Relaxed structures from a DFT study of interstitial H near the interface of HfO2/SiO2 on Si0.5Ge0.5(001) strained to Si

They can include metastable forms and reference structures, such as a clean host or a free molecule. Learned potentials proposed many of the starting structures, and made any amorphous part.

A periodic cell (Ge40H5Hf33O130Si82, charge +1), relaxed in r2SCAN:
290
Lattice="10.8885 0 0 0 10.8885 0 1.0953 -0.3708 38.3968" pbc="T T T"
O 2.824 2.755 0.022
O 8.283 8.137 0.065
Si 9.442 9.274 0.13
Si 4.017 3.863 0.155
Si 1.945 7.049 0.232
Si 4.004 9.44 0.203
Si 1.574 1.741 0.26
Si 7.192 6.967 0.332
Si 7.467 1.811 0.415
Si 9.096 3.623 0.421
Si 0.176 8.104 1.428
Si 2.807 0.093 1.481
Si 5.625 2.75 1.532
Ge 5.57 8.227 1.503
Si 8.456 0.048 1.558
Si 3.005 5.491 1.569
Ge 10.934 2.798 1.661
Si 8.283 5.411 1.671
Si 4.226 1.382 2.89
Si 9.731 6.793 2.921
Ge 1.51 9.519 2.866
Ge 6.98 9.607 2.911
Ge 1.522 4.201 2.955
Ge 4.287 6.852 3.009
Ge 9.722 1.326 3.094
Ge 6.899 4.094 3.052
Si 5.551 0.024 4.319
Si 2.881 2.746 4.279
Si 2.888 8.228 4.34
Si 8.342 8.176 4.264
Si 8.327 2.739 4.405
Si 0.138 5.489 4.386
Ge 0.224 10.842 4.433
Ge 5.6 5.494 4.477
Ge 6.942 1.356 5.733
Ge 1.532 6.845 5.734
Si 4.238 9.559 5.75
Ge 1.577 1.419 5.779
Ge 4.149 4.097 5.766
Si 9.692 4.103 5.768
Ge 7.027 6.889 5.8
Ge 9.628 9.509 5.754
Ge 5.579 2.744 7.149
Si 2.914 0.026 7.163
Si 8.316 0.03 7.15
Si 11.026 2.739 7.168
Si 2.859 5.498 7.171
Si 8.358 5.46 7.161
Si 5.574 8.207 7.171
Ge 11.017 8.161 7.174
Si 9.658 1.374 8.539
Ge 6.96 4.124 8.55
Si 4.229 6.817 8.549
Ge 1.505 9.571 8.54
Ge 4.22 1.403 8.593
Ge 1.516 4.12 8.559
Ge 9.652 6.808 8.617
Ge 6.981 9.554 8.561
Si 10.97 -0.01 9.927
Si 8.307 2.726 9.929
Si 5.565 5.453 9.948
Si 2.859 8.169 9.906
Ge 5.637 0.056 10.009
Si 2.91 2.819 9.988
Ge 11.029 5.446 10.043
Si 8.311 8.203 10.011
Ge 1.495 1.38 11.209
Ge 4.188 9.55 11.293
Si 4.281 4.136 11.42
Ge 9.578 4.079 11.395
Ge 6.929 6.798 11.353
Ge 1.518 6.881 11.403
Si 9.652 9.548 11.399
Ge 6.973 1.457 11.456
Si 2.876 0.097 12.625
Ge 10.987 2.621 12.7
Si 8.31 -0.015 12.825
Si 2.92 5.523 12.76
Si 8.261 5.479 12.829
Ge 5.511 8.145 12.788
Si 11.009 8.224 12.818
Si 5.609 2.813 12.906
Ge 1.553 4.051 13.944
Ge 1.573 9.646 14.043
Si 4.216 1.329 14.108
Ge 6.782 9.622 14.142
Ge 9.68 1.26 14.249
Si 9.653 6.826 14.166
Ge 4.092 6.892 14.337
Ge 6.948 4.191 14.385
Si 10.92 5.176 15.303
Si 2.616 2.516 15.378
Si 0.501 0.209 15.539
Si 8.691 2.956 15.509
Si 3.203 8.804 15.527
Si 5.008 10.443 15.494
Si 5.78 5.925 15.64
O 1.51 1.442 15.912
O 9.922 3.986 15.874
O 6.798 7.22 15.869
Si 8.398 7.016 16.176
H 0.738 5.838 16.421
H 8.44 5.613 16.641
O 3.129 3.302 16.697
H 5.382 0.047 16.847
O 8.218 2.197 16.866
O 2.462 8.694 17.004
O 11.199 10.297 16.952
O 5.22 5.544 17.11
O 8.95 7.916 17.416
Si 1.301 9.413 17.916
O 6.585 3.625 18.203
Si 2.702 3.364 18.272
Si 7.94 2.747 18.371
O 1.181 3.947 18.404
Si 5.416 4.705 18.475
O 10.248 5.903 18.451
O 11.267 8.308 18.639
Si 9.897 7.461 18.674
O 9.335 3.475 18.811
O 2.807 1.885 18.883
O 3.93 4.216 18.923
Si 10.641 4.444 19.047
O 2.032 10.296 19.044
O 7.499 1.56 19.348
O 6.024 5.606 19.666
Si 2.175 0.792 19.885
O 9.077 7.697 20.062
O 0.686 1.346 20.253
O 6.785 10.081 20.337
Si 7.637 0.564 20.612
O 10.855 4.633 20.619
O 9.245 0.301 20.737
O 3.049 0.596 21.217
Si 6.475 5.202 21.177
Si 10.495 1.059 21.404
O 7.923 4.538 21.408
Si 9.271 7.992 21.649
Hf 6.088 8.817 21.674
O 5.365 4.166 21.787
O 6.484 6.672 21.88
O 7.198 1.202 22.018
O 3.329 5.761 22.006
O 10.434 8.975 21.959
Hf 9.79 4.458 22.215
O 4.238 8.229 22.209
O 10.1 2.416 22.274
O 2.933 3.143 22.509
Si 3.965 4.37 22.541
O 9.412 6.581 22.486
O 1.634 7.714 22.478
O 7.932 8.582 22.456
O 11.152 0.293 22.672
Si 3.095 7.194 22.707
O 5.473 10.285 22.928
Hf 3.234 1.045 23.145
O 11.368 4.82 23.505
Hf 0.784 9.243 23.478
O 2.676 9.96 23.627
Hf 7.648 6.644 23.722
Hf 6.662 0.849 23.901
O 4.986 1.963 23.935
O 1.672 1.819 24.088
O 3.91 4.604 24.197
O 6.54 5.007 24.167
Hf 10.514 1.538 24.312
O 8.931 4.858 24.317
O 8.486 1.982 24.372
O 3.42 7.215 24.383
O 5.948 7.62 24.404
Hf 1.921 3.832 24.531
Hf 4.513 9.201 24.482
O 11.544 7.828 25
Hf 10.501 6.038 25.09
O 10.71 10.595 25.072
O 8.81 7.462 25.155
O 6.291 10.148 25.245
Hf 5.105 5.922 25.334
O 3.787 0.341 25.402
Hf 7.571 3.604 25.369
O 11.071 3.074 25.605
O 1.451 5.482 25.822
O 6.651 1.669 25.905
Hf 4.611 2.2 26.077
O 2.788 3.013 26.252
O 5.654 4.012 26.277
Hf 2.226 7.32 26.359
O 3.782 8.777 26.377
O 6.773 6.264 26.663
O 3.828 6.027 26.854
O 8.667 9.771 26.874
O 9.862 5.992 26.963
Hf 6.883 -0.249 27.115
Hf 8.362 7.587 27.144
Hf 10.585 10.42 27.133
O 1.517 0.775 27.185
O 1.342 9.118 27.212
O 8.062 3.755 27.259
Hf 3.081 10.476 27.251
O 9.984 1.452 27.37
Hf 0.999 2.713 27.504
O 4.753 0.886 27.701
O 6.559 8.806 27.901
Hf 6.571 4.913 28.238
O 2.011 6.904 28.417
O 10.033 7.943 28.373
O 7.329 1.126 28.545
O 10.452 3.907 28.549
Hf 8.939 2.489 28.723
O 2.3 3.788 28.663
O 4.963 3.662 28.79
Hf 3.439 5.466 28.836
O 8.084 6.169 28.894
Hf 10.015 5.846 29.098
O 5.285 6.38 29.19
O 2.825 9.722 29.209
O 10.679 10.333 29.212
Hf 0.893 8.508 29.32
Hf 5.655 1.879 29.545
O 0.978 1.86 29.682
O 7.353 3.462 29.745
Hf 5.818 8.32 29.728
O 5.467 10.475 29.998
O 3.786 1.503 30.237
Hf 2.408 2.961 30.538
O 11.13 6.93 30.459
O 9.335 1.88 30.62
O 2.963 5.109 30.721
O 7.434 8.192 30.703
Hf 10.951 0.485 30.924
Hf 3.665 10.36 30.857
O 9.581 4.669 31.068
O 4.45 8.462 31.225
O 0.964 9.358 31.228
O 5.896 2.506 31.578
Hf 7.976 3.239 31.732
O 1.996 0.856 31.934
O 1.098 3.688 31.981
Si 10.62 4.502 32.284
Si 7.754 8.395 32.273
O 3.538 3.373 32.41
O 7.115 4.924 32.404
O 9.212 7.831 32.547
Hf 11.204 7.863 32.473
O 9.924 0.084 32.613
O 2.431 7.211 32.596
O 7.503 9.943 32.64
Si 4.873 2.599 32.847
Hf 2.553 5.182 32.786
O 7.845 1.698 32.964
O 11.273 5.807 32.962
O 3.261 9.835 33.033
O 6.537 7.584 33.086
Si 8.448 0.237 33.247
O 4.307 1.116 33.229
Si 2.794 0.472 33.321
O 4.758 5.937 33.27
Hf 4.096 7.948 33.287
O 9.793 3.576 33.376
Si 6.407 5.931 33.413
O 5.471 3.327 34.181
O 11.233 8.72 34.267
O 1.956 0.772 34.633
O 2.467 5.187 34.752
O 7.213 5.831 34.832
O 8.292 0.057 34.874
Si 10.006 3.428 35.035
O 3.453 7.605 35.151
O 11.528 2.875 35.389
O 8.807 2.51 35.58
O 9.675 4.911 35.573
O 9.287 7.463 35.579
Si 1.977 1.953 35.75
O 3.508 2.539 35.662
Si 5.133 2.798 35.698
Si 10.786 8.134 35.69
O 6.213 1.566 35.839
Si 8.521 6.048 35.776
Si 2.47 6.445 35.76
Si 7.825 1.24 35.865
O 11.855 6.98 36.069
O 10.83 9.215 36.941
O 5.459 3.794 36.957
O 1.875 1.252 37.212
O 2.884 5.866 37.231
O 7.91 5.95 37.283
O 8.146 0.777 37.374
H 5.7 9.619 37.357
H 10.679 3.679 37.494
O 3.969 7.955 38.206

A periodic cell (Ge40H5Hf33O130Si82, charge +1), relaxed in HSE06:
290
Lattice="10.8885 0 0 0 10.8885 0 1.0953 -0.3708 38.3968" pbc="T T T"
O 2.826 2.741 0.042
O 8.283 8.129 0.087
Si 9.442 9.262 0.142
Si 4.014 3.848 0.168
Si 1.943 7.047 0.237
Si 3.998 9.438 0.212
Si 1.578 1.727 0.271
Si 7.191 6.962 0.342
Si 7.46 1.802 0.432
Si 9.083 3.609 0.44
Si 0.174 8.092 1.435
Si 2.807 0.086 1.493
Si 5.62 2.739 1.545
Ge 5.564 8.219 1.506
Si 8.453 0.036 1.562
Si 3.001 5.482 1.567
Ge 10.929 2.786 1.663
Si 8.277 5.404 1.679
Si 4.222 1.373 2.9
Si 9.728 6.783 2.925
Ge 1.507 9.508 2.871
Ge 6.975 9.598 2.913
Ge 1.517 4.193 2.954
Ge 4.284 6.841 3.013
Ge 9.718 1.314 3.099
Ge 6.896 4.087 3.059
Si 5.546 0.013 4.321
Si 2.875 2.739 4.277
Si 2.886 8.22 4.339
Si 8.338 8.165 4.261
Si 8.325 2.731 4.403
Si 0.133 5.479 4.386
Ge 0.222 10.83 4.435
Ge 5.595 5.486 4.481
Ge 6.938 1.349 5.731
Ge 1.529 6.837 5.732
Ge 1.574 1.411 5.78
Ge 4.141 4.089 5.767
Si 9.688 4.093 5.768
Ge 7.026 6.881 5.802
Ge 9.62 9.499 5.753
Si 4.234 9.55 5.75
Si 8.313 0.024 7.143
Ge 5.571 2.733 7.141
Si 2.913 0.018 7.158
Si 11.021 2.732 7.165
Si 8.356 5.449 7.158
Si 2.855 5.493 7.167
Si 5.569 8.2 7.167
Ge 11.009 8.15 7.165
Si 9.655 1.365 8.533
Ge 6.956 4.109 8.545
Si 4.226 6.808 8.543
Ge 1.5 9.56 8.53
Ge 4.215 1.396 8.595
Ge 1.513 4.114 8.555
Ge 9.649 6.797 8.616
Ge 6.978 9.55 8.554
Si 10.966 -0.017 9.914
Si 8.308 2.715 9.923
Si 5.558 5.441 9.935
Si 2.851 8.157 9.892
Ge 5.636 0.05 9.999
Si 2.906 2.815 9.98
Ge 11.026 5.436 10.037
Si 8.308 8.199 9.995
Ge 1.488 1.376 11.201
Ge 6.932 6.785 11.33
Ge 4.172 9.55 11.276
Si 4.277 4.129 11.414
Ge 9.572 4.071 11.391
Ge 1.519 6.871 11.396
Si 9.656 9.534 11.382
Ge 6.968 1.451 11.457
Si 2.869 0.096 12.611
Ge 10.976 2.61 12.69
Ge 5.47 8.099 12.743
Si 8.335 -0.017 12.81
Si 2.919 5.513 12.754
Si 8.261 5.479 12.811
Si 11.009 8.218 12.801
Si 5.605 2.815 12.901
Ge 1.548 4.04 13.935
Ge 1.565 9.645 14.029
Ge 6.681 9.672 14.032
Si 4.207 1.327 14.094
Si 9.655 6.824 14.146
Ge 9.676 1.259 14.257
Ge 4.082 6.883 14.344
Ge 6.946 4.206 14.37
Si 10.909 5.173 15.28
Si 2.61 2.509 15.37
Si 0.5 0.205 15.533
Si 8.675 2.964 15.498
Si 3.191 8.802 15.517
Si 4.982 10.438 15.492
Si 5.807 5.955 15.63
O 9.906 3.99 15.848
O 6.817 7.266 15.819
O 1.512 1.431 15.9
Si 8.41 7.028 16.153
H 0.718 5.833 16.404
H 8.422 5.62 16.608
O 3.119 3.292 16.689
H 5.423 0.037 16.825
O 8.2 2.21 16.854
O 11.201 10.292 16.942
O 2.465 8.697 16.998
O 5.28 5.576 17.11
O 8.963 7.916 17.401
Si 1.307 9.419 17.908
O 6.58 3.622 18.216
Si 2.699 3.379 18.262
Si 7.94 2.752 18.363
O 1.182 3.965 18.4
O 10.252 5.913 18.443
Si 5.427 4.718 18.469
O 11.275 8.315 18.63
Si 9.906 7.47 18.663
O 9.333 3.488 18.786
O 2.801 1.911 18.896
O 3.93 4.242 18.884
Si 10.638 4.453 19.038
O 2.042 10.315 19.021
O 7.518 1.557 19.335
O 6.024 5.607 19.671
Si 2.171 0.802 19.879
O 9.094 7.711 20.053
O 0.677 1.331 20.248
O 6.779 10.089 20.327
Si 7.633 0.567 20.605
O 10.835 4.629 20.609
O 9.238 0.302 20.745
O 3.042 0.608 21.209
Si 6.467 5.206 21.183
Si 10.491 1.057 21.405
O 7.909 4.542 21.422
Si 9.271 7.991 21.644
Hf 6.085 8.819 21.661
O 5.353 4.18 21.79
O 6.474 6.676 21.879
O 7.186 1.204 22.006
O 3.321 5.773 22.016
O 10.427 8.967 21.984
Hf 9.783 4.461 22.215
O 4.241 8.234 22.203
O 10.102 2.416 22.269
O 7.928 8.573 22.438
O 2.931 3.159 22.519
Si 3.958 4.385 22.55
O 9.402 6.578 22.473
O 1.641 7.732 22.482
O 11.144 0.294 22.673
Si 3.098 7.209 22.712
O 5.491 10.273 22.931
Hf 3.221 1.054 23.137
O 11.351 4.817 23.511
Hf 0.789 9.251 23.486
O 2.684 9.972 23.624
Hf 7.644 6.65 23.718
Hf 6.661 0.855 23.893
O 4.974 1.95 23.929
O 1.664 1.832 24.075
O 3.908 4.617 24.201
O 6.539 5.017 24.177
Hf 10.514 1.549 24.307
O 8.924 4.867 24.314
O 8.482 1.992 24.368
O 3.425 7.232 24.384
O 5.948 7.622 24.413
Hf 1.917 3.842 24.537
Hf 4.518 9.211 24.489
O 11.543 7.836 25.003
Hf 10.496 6.045 25.09
O 10.715 10.613 25.076
O 8.808 7.456 25.153
O 6.292 10.164 25.249
Hf 5.108 5.925 25.345
O 3.784 0.343 25.414
Hf 7.566 3.614 25.376
O 11.076 3.072 25.608
O 1.447 5.493 25.813
O 6.645 1.683 25.889
Hf 4.608 2.197 26.067
O 2.785 3.015 26.245
O 5.651 4.015 26.282
Hf 2.226 7.326 26.363
O 3.776 8.786 26.379
O 6.771 6.267 26.673
O 3.822 6.038 26.857
O 8.675 9.774 26.876
O 9.86 6 26.964
Hf 6.893 -0.243 27.116
Hf 8.367 7.587 27.148
Hf 10.593 10.434 27.136
O 1.521 0.778 27.196
O 1.344 9.125 27.22
O 8.052 3.758 27.267
Hf 3.082 10.479 27.264
O 9.992 1.461 27.385
Hf 0.999 2.714 27.511
O 4.757 0.9 27.699
O 6.573 8.818 27.909
Hf 6.575 4.921 28.248
O 2.01 6.908 28.416
O 10.036 7.936 28.378
O 7.326 1.139 28.539
O 10.45 3.913 28.552
Hf 8.938 2.498 28.73
O 2.303 3.787 28.666
O 4.97 3.679 28.808
Hf 3.441 5.469 28.839
O 8.087 6.176 28.895
Hf 10.019 5.854 29.099
O 5.28 6.394 29.192
O 2.828 9.724 29.22
O 10.684 10.332 29.211
Hf 0.893 8.511 29.323
Hf 5.657 1.886 29.548
O 0.979 1.866 29.695
Hf 5.826 8.332 29.734
O 7.356 3.462 29.755
O 5.466 10.481 29.989
O 3.792 1.509 30.242
Hf 2.412 2.967 30.543
O 11.131 6.933 30.46
O 9.328 1.874 30.619
O 2.955 5.105 30.719
O 7.436 8.207 30.715
Hf 10.949 0.484 30.926
Hf 3.674 10.369 30.864
O 9.592 4.653 31.09
O 4.467 8.48 31.237
O 0.949 9.357 31.229
O 5.906 2.498 31.589
Hf 7.983 3.237 31.743
O 2.001 0.847 31.936
O 1.114 3.687 31.995
Si 10.634 4.494 32.301
Si 7.765 8.4 32.281
O 3.554 3.382 32.403
O 7.123 4.919 32.423
O 9.221 7.835 32.545
Hf 11.209 7.859 32.479
O 9.93 0.09 32.617
O 2.446 7.214 32.6
O 7.516 9.944 32.657
Hf 2.565 5.187 32.79
Si 4.876 2.598 32.85
O 7.861 1.699 32.973
O 11.29 5.806 32.958
O 3.269 9.839 33.036
O 6.554 7.586 33.093
O 4.301 1.119 33.224
Si 8.46 0.24 33.258
Si 2.794 0.471 33.325
O 4.777 5.949 33.278
Hf 4.108 7.951 33.294
O 9.821 3.574 33.401
Si 6.424 5.937 33.424
O 5.464 3.315 34.191
O 11.23 8.709 34.276
O 1.958 0.774 34.634
O 2.482 5.201 34.752
O 7.226 5.838 34.841
O 8.304 0.058 34.882
Si 10.023 3.421 35.058
O 3.469 7.613 35.156
O 11.542 2.869 35.419
O 8.827 2.498 35.593
O 9.676 4.899 35.595
O 9.304 7.448 35.594
O 3.516 2.52 35.675
Si 5.138 2.782 35.708
Si 10.796 8.128 35.702
O 6.227 1.562 35.836
Si 1.987 1.938 35.765
Si 8.53 6.043 35.792
Si 2.487 6.453 35.764
Si 7.838 1.237 35.875
O 11.875 6.986 36.074
O 5.461 3.769 36.971
O 10.833 9.201 36.956
O 1.892 1.226 37.219
O 2.898 5.874 37.232
O 7.913 5.949 37.292
O 8.143 0.781 37.386
H 5.689 9.616 37.365
H 10.652 3.66 37.508
O 3.955 7.962 38.227

A periodic cell (Ge40H5Hf33O130Si82, net moment 1 μB), relaxed in HSE06:
290
Lattice="10.8885 0 0 0 10.8885 0 1.0953 -0.3708 38.3968" pbc="T T T"
O 2.827 2.748 0.024
O 8.288 8.134 0.068
Si 9.443 9.27 0.146
Si 4.015 3.856 0.173
Si 1.946 7.059 0.246
Si 4.001 9.445 0.22
Si 1.582 1.735 0.279
Si 7.194 6.973 0.348
Si 7.461 1.811 0.441
Si 9.084 3.618 0.445
Si 0.177 8.104 1.441
Si 2.811 0.094 1.499
Ge 5.568 8.228 1.514
Si 8.454 0.044 1.566
Si 5.62 2.749 1.551
Si 3.003 5.492 1.572
Ge 10.933 2.797 1.667
Si 8.281 5.415 1.682
Si 4.224 1.384 2.908
Si 9.731 6.794 2.932
Ge 1.509 9.521 2.88
Ge 6.978 9.609 2.921
Ge 1.52 4.205 2.961
Ge 4.288 6.848 3.02
Ge 9.722 1.323 3.103
Ge 6.898 4.098 3.064
Si 5.551 0.026 4.329
Si 2.879 2.752 4.285
Si 2.89 8.23 4.345
Si 8.343 8.179 4.269
Si 8.328 2.74 4.407
Si 0.138 5.492 4.393
Ge 0.225 10.843 4.445
Ge 5.599 5.495 4.49
Ge 6.942 1.362 5.74
Ge 1.533 6.852 5.74
Ge 1.577 1.425 5.788
Ge 4.146 4.098 5.779
Si 9.69 4.106 5.771
Ge 7.027 6.899 5.807
Ge 9.624 9.51 5.765
Si 4.237 9.562 5.757
Si 2.917 0.033 7.164
Si 8.315 0.035 7.153
Ge 5.574 2.743 7.154
Si 11.022 2.746 7.171
Si 2.861 5.51 7.175
Si 8.36 5.468 7.157
Si 5.573 8.216 7.177
Ge 11.018 8.165 7.178
Si 9.656 1.38 8.541
Ge 6.96 4.137 8.543
Ge 1.509 9.576 8.544
Ge 4.223 1.397 8.607
Ge 1.516 4.129 8.559
Si 4.227 6.828 8.556
Ge 9.652 6.811 8.623
Ge 6.98 9.564 8.569
Si 10.967 -0.004 9.922
Si 8.305 2.742 9.916
Si 5.564 5.462 9.943
Si 2.865 8.186 9.914
Ge 5.636 0.057 10.017
Si 2.91 2.826 9.976
Ge 11.033 5.451 10.04
Si 8.313 8.207 10.003
Ge 1.499 1.385 11.203
Ge 4.21 9.534 11.324
Ge 6.985 1.476 11.446
Si 4.277 4.144 11.41
Ge 9.583 4.078 11.393
Ge 6.925 6.808 11.35
Ge 1.518 6.893 11.404
Si 9.645 9.56 11.392
Si 2.886 0.108 12.606
Ge 10.991 2.624 12.688
Si 2.929 5.534 12.746
Si 8.287 -0.005 12.792
Si 8.266 5.487 12.8
Ge 5.545 8.159 12.799
Si 10.992 8.233 12.809
Si 5.595 2.813 12.886
Ge 1.565 4.057 13.935
Ge 1.58 9.649 14.019
Si 4.218 1.325 14.113
Ge 9.677 1.249 14.221
Si 9.648 6.821 14.159
Ge 6.904 9.556 14.212
Ge 6.95 4.197 14.348
Ge 4.11 6.892 14.324
Si 2.621 2.513 15.347
Si 10.912 5.177 15.265
Si 5.039 10.433 15.441
Si 0.508 0.214 15.51
Si 8.692 2.959 15.467
Si 3.231 8.818 15.49
Si 5.785 5.91 15.631
O 9.92 3.981 15.843
O 1.507 1.449 15.888
O 6.786 7.2 15.913
Si 8.396 7.014 16.155
H 0.718 5.829 16.399
H 8.461 5.611 16.623
O 3.12 3.289 16.687
H 5.36 0.006 16.82
O 8.203 2.221 16.837
O 11.218 10.304 16.934
O 2.49 8.708 16.978
O 5.234 5.49 17.098
O 8.957 7.906 17.407
Si 1.322 9.413 17.875
Si 2.696 3.356 18.248
Si 7.948 2.735 18.346
O 6.574 3.584 18.26
O 1.182 3.943 18.409
Si 5.409 4.677 18.469
O 10.263 5.905 18.461
Si 9.918 7.467 18.646
O 11.289 8.306 18.604
O 9.331 3.478 18.796
O 2.792 1.884 18.881
O 3.921 4.199 18.917
Si 10.64 4.439 19.028
O 2.037 10.284 19.031
O 7.558 1.523 19.318
O 6.005 5.588 19.665
Si 2.166 0.78 19.86
O 9.12 7.711 20.053
O 0.674 1.315 20.246
O 6.785 10.075 20.329
Si 7.641 0.554 20.597
O 10.835 4.608 20.609
O 9.239 0.274 20.78
O 3.035 0.603 21.201
Si 6.456 5.191 21.17
Si 10.498 1.043 21.406
O 7.901 4.538 21.433
Si 9.276 7.979 21.641
Hf 6.085 8.799 21.644
O 5.349 4.165 21.796
O 6.459 6.658 21.875
O 7.177 1.203 21.991
O 3.319 5.767 22.021
O 10.414 8.964 22.019
Hf 9.782 4.449 22.2
O 4.241 8.229 22.227
O 10.105 2.4 22.275
O 7.921 8.548 22.43
O 2.918 3.156 22.52
Si 3.953 4.376 22.548
O 9.407 6.565 22.475
O 1.639 7.726 22.49
O 11.169 0.29 22.675
Si 3.095 7.201 22.718
O 5.507 10.253 22.924
Hf 3.208 1.049 23.119
O 11.345 4.807 23.512
Hf 0.791 9.248 23.494
O 2.691 9.968 23.626
Hf 7.64 6.63 23.704
Hf 6.658 0.848 23.874
O 4.964 1.932 23.917
O 1.666 1.829 24.085
O 3.906 4.603 24.202
O 6.534 5.001 24.182
Hf 10.515 1.545 24.303
O 8.919 4.857 24.318
O 8.481 1.98 24.367
O 3.42 7.218 24.391
O 5.948 7.604 24.417
Hf 1.913 3.836 24.536
Hf 4.523 9.198 24.478
O 11.539 7.831 25.01
Hf 10.491 6.039 25.083
O 8.798 7.444 25.147
O 10.714 10.609 25.077
O 6.292 10.157 25.243
Hf 5.105 5.914 25.346
O 3.783 0.335 25.424
Hf 7.565 3.603 25.375
O 11.072 3.064 25.611
O 1.441 5.488 25.813
O 6.639 1.676 25.879
Hf 4.601 2.187 26.056
O 2.782 3.012 26.25
O 5.649 4.006 26.289
Hf 2.224 7.32 26.363
O 3.774 8.778 26.375
O 6.765 6.264 26.679
O 3.819 6.028 26.86
O 8.675 9.768 26.872
O 9.855 5.997 26.96
Hf 6.894 -0.243 27.105
Hf 8.365 7.58 27.14
Hf 10.593 10.428 27.137
O 1.52 0.772 27.201
O 1.345 9.121 27.221
O 8.05 3.753 27.268
Hf 3.084 10.473 27.26
O 9.99 1.454 27.389
Hf 0.999 2.709 27.511
O 4.755 0.904 27.7
O 6.566 8.824 27.907
Hf 6.573 4.917 28.25
O 2.01 6.905 28.418
O 10.037 7.934 28.373
O 7.323 1.138 28.534
O 10.449 3.91 28.549
Hf 8.937 2.495 28.729
O 2.3 3.786 28.668
O 4.966 3.686 28.821
Hf 3.442 5.466 28.842
O 8.087 6.172 28.895
Hf 10.019 5.852 29.096
O 5.279 6.397 29.194
O 2.831 9.719 29.222
O 10.683 10.328 29.212
Hf 0.893 8.508 29.324
Hf 5.654 1.883 29.547
O 0.978 1.864 29.698
Hf 5.822 8.335 29.733
O 7.355 3.459 29.756
O 5.465 10.487 29.995
O 3.788 1.51 30.241
Hf 2.409 2.967 30.546
O 11.128 6.931 30.457
O 9.328 1.871 30.618
O 2.951 5.105 30.721
O 7.434 8.211 30.712
Hf 10.948 0.482 30.927
Hf 3.671 10.371 30.867
O 9.593 4.652 31.087
O 4.467 8.483 31.237
O 0.949 9.355 31.23
O 5.903 2.499 31.588
Hf 7.981 3.237 31.744
O 1.998 0.845 31.937
O 1.111 3.685 31.997
Si 10.632 4.493 32.301
Si 7.764 8.399 32.278
O 3.552 3.381 32.404
O 7.121 4.919 32.421
O 9.22 7.833 32.537
Hf 11.209 7.86 32.483
O 9.928 0.091 32.617
O 2.446 7.213 32.599
O 7.517 9.942 32.658
Hf 2.564 5.186 32.796
Si 4.875 2.598 32.852
O 7.858 1.696 32.967
O 11.289 5.805 32.956
O 3.266 9.839 33.037
O 6.554 7.584 33.089
O 4.3 1.117 33.218
Si 8.459 0.239 33.262
Si 2.792 0.471 33.327
O 4.777 5.949 33.278
Hf 4.107 7.951 33.298
O 9.815 3.576 33.398
Si 6.424 5.936 33.426
O 5.465 3.316 34.19
O 11.223 8.716 34.273
O 1.957 0.775 34.635
O 2.484 5.207 34.754
O 7.226 5.839 34.84
O 8.301 0.062 34.883
Si 10.02 3.424 35.06
O 3.466 7.616 35.153
O 11.541 2.87 35.411
O 8.822 2.501 35.583
O 9.674 4.904 35.589
O 9.301 7.453 35.584
O 3.514 2.524 35.663
Si 5.137 2.787 35.712
Si 10.791 8.135 35.704
O 6.224 1.563 35.832
Si 1.986 1.94 35.77
Si 8.528 6.048 35.797
Si 2.485 6.459 35.77
Si 7.835 1.241 35.881
O 11.87 6.988 36.059
O 5.462 3.776 36.968
O 10.835 9.208 36.953
O 1.895 1.231 37.22
O 2.893 5.886 37.235
O 7.912 5.957 37.293
O 8.145 0.791 37.388
H 5.69 9.623 37.37
H 10.643 3.66 37.505
O 3.962 7.968 38.218
